## amorphous-phase Ga₂O₃, O atom (bonded to 3 Ga; 3.70 Å from the defect) at interstitial H (charge -1; as a hydroxyl; nearest metals Ga at 2.4 Å, Ga at 2.4 Å, Ga at 2.9 Å, Ga at 3.3 Å and Ga at 3.4 Å)
HSE06 on r²SCAN geometries results
remark: such values missed their lab check; a learned potential made the glass; metals trap two of the electrons; includes a lasting rearrangement of the glass
¹⁷O C_Q: 6.11 MHz